Simulation summary

Calculations on atomic H adsorbed on Ru(0001) precovered with 3.9 N per nm² (1.02 nm² cell) with r2SCAN+rVV10//rev-vdW-DF2 (remark: the same calculation in rev-vdW-DF2 missed its lab check on clean surfaces; the search may have missed a lower arrangement of the layer) yield a formation energy (against H2(g)) of -0.56 eV and a change in adsorption energy from the clean surface (positive if weaker) of 0.16 eV.

Calculations on F on O's site in amorphous InGaZnO4 of low density (5.53 g/cm³) (at an O site originally bonded to Ga at 1.81 Å, Zn at 1.92 Å, In at 2.13 Å, Fermi level at the conduction band minimum, against ½F2 and ½O2) with r2SCAN meta-GGA (remark: a learned potential made the glass; not checked against measurements; one site in one model) yield a formation energy (charge +1) of -0.63 eV and a formation energy (charge -1) of 0.49 eV.